First-principles data

clean Si(001)-2×1, reaction GeH2(g) → GeH2* (addition to dangling bonds; the Ge atom bridges the two sites) at neighbouring atoms of two dimers in one row (bare Si and bare Si), 2.36 nm² cell
functional: transition-state theory on HSE06-D3(BJ)//r²SCAN+rVV10
remark: r2SCAN+rVV10 missed its lab check on barriers; a barrierless path may exist; a lower path may exist; a state with two lone dangling bonds may have a lower, spin-polarized form
log10[k(400 °C)/s⁻¹], starting from the adsorbed state: 5.5
log10[k(600 °C)/s⁻¹], starting from the adsorbed state: 7.2
log10[k(800 °C)/s⁻¹], starting from the adsorbed state: 8.3
log10[k(1000 °C)/s⁻¹], starting from the adsorbed state: 9.0

amorphous HfO2 with 6.7 OH per 100 Å² of surface, tetrakis(ethylmethylamido)hafnium adsorbed on a full inhibitor layer of trimethoxy(propyl)silane (bound by Si(nPr)(OMe)3 + H* → SiC5H13O2* + CH4O; 2.5 per nm²), less one molecule per cell,, 1.19 nm² surface unit cell, gas-phase pressure of 10 Pa
functional: transition-state theory on HSE06-D3(BJ)//r²SCAN+rVV10
remark: not checked against measurements; crowded by its periodic images; one patch of a glass that a learned potential made; with estimated vibrations
log10 of the equilibrium fractional coverage of the molecular (non-dissociated) precursor state at 250 °C, ignoring its reactions: -7.1

ZrP2 (Pnma), r2SCAN structure, axes b < a < c
functional: HSE06 + Boltzmann transport with a constant mean free path
remark: not checked against measurements
transverse ordinary magnetoresistance Δρ/ρ0 (three-axis mean, B × mean free path = 100 T·nm): 2.1 %
transverse ordinary magnetoresistance Δρ/ρ0 (three-axis mean, B × mean free path = 1000 T·nm): 82 %
orbital Δρ∥/ρ0 averaged over three axes at Bℓ = 100 T·nm: 0.86 %
orbital Δρ∥/ρ0 averaged over three axes at Bℓ = 1000 T·nm: 22 %

SiO2(101) (α-cristobalite) with 4.9 F nm⁻², ligand transfer F* + NbCl5 → Cl* + NbFCl4, which hands Cl to a top Si atom (originally bonded to 3 O and 1 F), surface unit cell of 1.63 nm²
functional: HSE06-D3(BJ)//r²SCAN+rVV10
remark: not checked against measurements
E_ads before reaction (negative = bound): -0.51 eV
reaction energy ΔE = E(separated products) − E(separated reactants): 0.28 eV
energy of reaction from the isolated reactants to the adsorbed products, without desorption: -0.24 eV
ΔE_des of the gaseous product: 0.51 eV

oxygen vacancy in amorphous InGaZnO4 (cooling rate 3 K/ps), mean over samples
functional: hybrid DFT (HSE06)
remark: a learned potential made the glass; not checked against measurements; the RPA puts such levels lower in energy; some of its traps are shallow in r2SCAN, and may ionise in a larger cell
Ec − E(+2/0), lowest-energy site for each charge state: -0.22 eV

gas-phase reaction Hf(CH3)2Cp2 + cyclo[OSiH2OSiH2OSiH2OSiH2] → Hf(OSiH2OSiH2OSiH2OSiH2CH3)(CH3)Cp2, second reactant: a molecular model of a siloxane ring of four Si; surface modeled: silica
functional: r²SCAN-D4//ωB97X-D3(BJ)
remark: not checked against measurements
ΔrH(298 K): -94.6 kJ mol⁻¹

amorphous In-Ga-O with In:Ga = 1:5, O atom (neighbours Ga at 1.87 Å (which has 4 O), Ga at 2.00 Å (4 O), In at 2.32 Å (6 O), In at 2.39 Å (5 O); 2.94 Å from the defect) at an O vacancy (charge +1; the missing O was bonded to 1 In and 2 Ga; nearest metals In at 2.0 Å, Ga at 2.0 Å, Ga at 3.1 Å, Ga at 3.1 Å and Ga at 3.5 Å)
functional: DFT (r2SCAN)
remark: not checked against measurements; a learned potential made the glass; this form is never the stable one in HSE06
A_iso(¹⁷O): -95.0 MHz
smallest-magnitude principal value of the ¹⁷O hyperfine tensor: -83.0 MHz
intermediate-magnitude principal value of the ¹⁷O hyperfine tensor: -84.0 MHz
largest-magnitude principal value of the ¹⁷O hyperfine tensor: -117 MHz

gas-phase ion-pair formation e⁻ + Ru(EtCp)Me → Ru(EtCp)⁺ + CH3⁻ + e⁻
functional: B2GP-PLYP-D3(BJ)//ωB97X-D3(BJ)
remark: not checked against measurements
0 K thermochemical threshold energy: 8.45 eV

pristine (110) facet of Mo, ordered monolayer of the alkyne C6H10 (R-C≡CH → RCC* + ½ H2, R = butyl), molecules packed at 4.77 per nm², 1 to a cell
functional: BEEF-vdW on rev-vdW-DF2 geometries
remark: this kind of calculation missed its lab check; such changes were mostly too negative
work function shift relative to the uncoated surface: -0.75 eV

P42/nmc tetragonal Hf0.5Zr0.5O2 containing 12.5% cerium on the metal sites, fully relaxed Hf14Zr14Ce4O64 supercell, one special quasi-random structure
functional: DFT (r2SCAN)
remark: the same calculation in r2SCAN+rVV10 missed its lab check; the tetragonal cell is distorted, and is tetragonal only on average
mean strain-clamped static permittivity, electronic plus ionic: 44.4
lowest eigenvalue of the clamped static dielectric tensor: 21.9
median principal value of the static relative permittivity tensor, constant strain: 54.4
highest principal component of the static clamped-strain permittivity: 56.7

amorphous Si3N4 with 4.3 NH2 and 4.3 NH per nm², RuO4 adsorbed on a full inhibitor layer of 2,2,6,6-tetramethyl-3,5-heptanedione (enol) (bound by Hthd + NH2* → C11H19O2* + NH3; 1.7 per nm²), 1.16 nm² cell, gas at 10 Pa
functional: transition-state theory on r²SCAN+rVV10
remark: not checked against measurements; its electronic state is in doubt; one patch of a glass that a learned potential made; the slab has a lower form; with estimated vibrations
log10 of the equilibrium fractional coverage of the molecular (non-dissociated) precursor state at 250 °C, ignoring its reactions: -7.0

bare TiN(100) surface, surface Ti atom (bonded to 5 N, and to F of the adsorbate; 0.1 Å above the adsorbate-free surface's top heavy atom; one of 3 alike) beside reacted NF3 (split into N (on N and Ti) and 3 × F (on Ti)), 0.86 nm⁻² coverage
functional: RPBE ΔSCF on r²SCAN+rVV10 geometries
remark: its lab check passed, but had no case like this; other products may be lower
Ti 2p3/2 binding energy shift relative to the substrate peak: 0.86 eV

bixbyite In2O3 (Ia-3), F on O's site next to Mg on In's site, in its lowest form at each charge
functional: HSEsol
remark: not checked against measurements
relaxation volume for q = +1, EF at the VBM: -1.8 Å³
ΔV_rel (q = +1, EF = EC): 3.7 Å³

aqueous cleavage of the Si-N bond of Si(NHSiH3)2(OH)-NHSiH3 (a cluster model of silicon nitride) by water (helped by NH4⁺), 3 added explicit waters, c(etchant) = 1 mol/L, along the associative path
functional: ωB97M-V/C-PCM//B3LYP-D4
remark: this method missed its lab check; ωB97M-V's Si-N barriers are far below those from measured etch rates
overall free-energy barrier ΔG‡ (25 °C, largest climb from the reactants or any earlier minimum): 89.6 kJ mol⁻¹
lg(k/s⁻¹) per bond from Eyring theory at 25 °C and c(etchant) = 1 mol/L: -2.9

nitrided SiO2 film on a 4H-SiC(11-20) substrate, N atom (bonded to 3 Si at 1.73 to 1.89 Å; 1.9 Å from the defect's centre; 0.9 Å into the 4H-SiC from the interface) at a Si dangling bond (backed by two C and one N) (charge -1; 0.4 Å into the 4H-SiC from the interface) in a stack
functional: hybrid DFT (HSE06)
remark: one small model of the interface
nitrogen partial atomic charge (IAO scheme, ground state): -1.06 e

boron nitride (F-43m), 1/2[110](001) slip, d = 0.90 Å between the atomic planes on either side of the cut
functional: HSE06 on r²SCAN geometries
remark: not checked against measurements
unstable stacking fault energy γ_usf with relaxation only normal to the slip plane: 15376 mJ/m²

dissociation of adsorbed CCCHO into adsorbed CCCO and H on Rh(211)
functional: rev-vdW-DF2
remark: not checked against measurements
energy change of the surface reaction, each species adsorbed on its own: -0.41 eV

reactant complex of the gas-phase oxidative addition Rh(acac)(CO) + SiH2Cl2 → RhH(SiHCl2)(acac)(CO), singlet; acac: acetylacetonate
functional: PW6B95-D3(BJ)//ωB97X-D3(BJ)
remark: not checked against measurements
298 K enthalpy referenced to the isolated reactants: -83.9 kJ mol⁻¹

amorphous Ga-Zn-O with Ga:Zn = 5:1, O atom (bonded to 2 Ga and 1 Zn at 1.82 to 2.05 Å) (the higher in coupling of 2 such), quenched structure 2, no defects
functional: LAK on r²SCAN geometries
remark: such values missed their lab check; a learned potential made the glass
NQCC C_Q for ¹⁷O: 5.61 MHz

Ru(CO)5/O2 thermal ALD process for Ru on Ru(0001), doses: 10 Pa for 2 s then 100 Pa for 10 s, with 5 s purges
functional: a mean-field microkinetic model on r²SCAN+rVV10//rev-vdW-DF2 (worse than guessing on published processes)
remark: this model missed its lab check; the model has no sink for the precursor's carbon, so any that stays limits growth; unlimited, CVD-like growth from an endless supply of gas
net areal density of Ru atoms added per cycle at 100 °C: 3.5 atoms/nm²
net areal density of Ru atoms added per cycle at 200 °C: 210 atoms/nm²

wurtzite beryllium oxide (P63mc), interstitial boron (B_i)
functional: DD-RSH-CAM
remark: a lower state may be missing; this method missed its lab check
q_min (lowest stable charge state): -3 e

amorphous Al2O3 with 7.2 OH per 100 Å² of surface, reaction O-H* + SiHCl3 → O-SiHCl2* + HCl, 1.11 nm² surface unit cell
functional: optB88-vdW//r²SCAN+rVV10
remark: not checked against measurements; one patch of a glass that a learned potential made; other bonds change too; the slab has a lower form
ΔE_rxn (separated reactants → adsorbed products): -1.48 eV
net reaction energy with reactants and products at infinite separation: -1.03 eV
energy required to desorb the gaseous product: 0.46 eV

the gas-phase oxidative addition Rh(C2H4)2(acac) + H2 → RhH2(C2H4)2(acac), acac: acetylacetonate
functional: transition-state theory with Eckart tunneling on r²SCAN-D4//ωB97X-D3(BJ)
remark: the same calculation in ωB97M-V missed its lab check on rates; may be far slower at low pressure
log₁₀ of the second-order rate constant (cm³ molecule⁻¹ s⁻¹) in the infinite-pressure limit at 100 °C: -20.6
log₁₀ of the second-order rate constant (cm³ molecule⁻¹ s⁻¹) in the infinite-pressure limit at 200 °C: -18.7
log₁₀ of the second-order rate constant (cm³ molecule⁻¹ s⁻¹) in the infinite-pressure limit at 300 °C: -17.4
log₁₀ of the second-order rate constant (cm³ molecule⁻¹ s⁻¹) in the infinite-pressure limit at 400 °C: -16.5

4H-silicon carbide, pair made of interstitial hydrogen and a nitrogen-for-carbon substitution (H_i–N_C), 4H polytype, charge 0, Cs symmetry, local vibrational mode: the 2nd highest of 4
functional: RPBE at r²SCAN's lattice
vibrational frequency in the harmonic approximation: 1470 cm-1

a-SiBCN containing 8 at.% H (Si28B24N54C8H10 cell), reaction B-N + NH3 → B-NH2 + H-N of one molecule with one B-N bond, single representative site, bond length 1.58 Å, nearest neighbors 3 N for the attacked B and 3 B and 1 Si for the leaving N, whose other bonds lie at 103°, 106° and 136° to the breaking bond
functional: PBE0-D3(BJ) on r²SCAN+rVV10 geometries
remark: the glass is a bond-switching model; this glass's gap and easiest reactions may be those of defects
calculated Eg(Γ) before the molecule arrives: 3.82 eV
calculated band gap Eg of the simulation cell (Γ point, pre-reactive complex): 4.50 eV
calculated HOMO–LUMO gap of the transition-state cell at Γ: 3.59 eV
calculated HOMO–LUMO gap of the product cell at Γ: 3.59 eV

4H-SiC (P63mc) with Sn on 0.781% of the C sites (3.8×10²⁰ cm⁻³), periodic array of neutral dopants, site beside 4 Si (hexagonal), at the undoped r2SCAN lattice, site symmetry 3m, no spin-orbit coupling
functional: LAK on r²SCAN geometries
remark: not checked against measurements; another form is close in energy, and other methods may prefer it
calculated mean height above the valence band edge of the impurity band in the forbidden gap: 0.79 eV
calculated lower edge of the impurity band (IB) in the bandgap relative to EV: 0.59 eV
calculated energy above the VBM of the top of the impurity band in the bandgap: 1.09 eV
fractional occupation of the impurity band in the band gap: 100 %
Sn site-projected character of the impurity band (IB) within the bandgap: 34 %
projection of the in-gap impurity band onto the atoms adjacent to Sn: 20 %

pair of neutral Te and Au atoms in vacuum, lowest-energy electronic state found
functional: scalar-relativistic r²SCAN
energy of the HOMO with the atoms 0.9 Å apart: -1.61 eV
energy of the HOMO with the atoms 1 Å apart: -2.60 eV
energy of the HOMO with the atoms 1.1 Å apart: -5.30 eV
energy of the HOMO with the atoms 1.2 Å apart: -6.07 eV
energy of the HOMO with the atoms 1.3 Å apart: -5.65 eV
energy of the HOMO with the atoms 1.4 Å apart: -5.38 eV

a-SiN:H with 20 at.% H (Si44N62H26 model), reaction Si-N + HF → Si-F + H-N of one molecule with one Si-N bond, attack at the Si of one SiN4 unit, 1.76 Å bond taken as typical, leaving N shared by 3 Si at 120° and 122° to this bond
functional: r²SCAN+rVV10
remark: this method missed its lab check on reaction energies; the glass is a bond-switching model; other bonds change too; the attacked bond doesn't fully break
G(products) − G(reactants) at 25 °C with each gas at 1 bar: 1.03 eV
G(products) − G(reactants) at 400 °C with each gas at 1 bar: 1.64 eV
G(products) − G(reactants) at 900 °C with each gas at 1 bar: 2.41 eV

the gas-phase reaction ScCp2Cl → ScCp2 + Cl
functional: a collision-limit estimate on r²SCAN-D4//PBE0-D3(BJ)
remark: not checked against measurements
log10 of the upper limit to the high-pressure-limit rate constant (s⁻¹) at 200 °C: -37.0
log10 of the upper limit to the high-pressure-limit rate constant (s⁻¹) at 300 °C: -27.6
log10 of the upper limit to the high-pressure-limit rate constant (s⁻¹) at 400 °C: -21.0

amorphous organosilicate dielectric (SiCOH) containing one -CH3 group per silicon atom (simulated as Si22C22O33H66), reaction Si-CH3 + HF → Si-F + CH4 of one molecule with one Si-CH3 bond, site selected as typical, Si–C distance 1.84 Å, first shell of 3 O and 1 C for the attacked Si, 3 H and 1 Si for the leaving C, Si–C–neighbor angles 110°, 111°, 113°
functional: r²SCAN+rVV10
remark: this method missed its lab check on reaction energies; the glass is a bond-switching model
energy of reaction (referenced to the free gas and pristine glass, with the byproduct desorbed to the gas phase, negative when favorable): -1.58 eV

gas-phase dissociative ionization e⁻ + WCp(CO)2 → WCp(CO) + CO⁺ + 2 e⁻
functional: PBE0-D3(BJ)//ωB97X-D3(BJ)
remark: not checked against measurements; a ground state's spin is unsure
0 K thermochemical threshold energy: 16.60 eV

P42/nmc tetragonal HfO2 containing 6.25% yttrium and 6.25% niobium on the metal sites, in-plane cell vectors of the polar phase's (001) plane scaled by -2% biaxial strain, own orientation of lowest energy, one special quasi-random Hf28Y2Nb2O64 cell
functional: HSE06 on r²SCAN+rVV10 geometries
remark: not checked against measurements; the tetragonal cell is distorted, and is tetragonal only on average
calculated energy band gap (counting any defect levels): 4.90 eV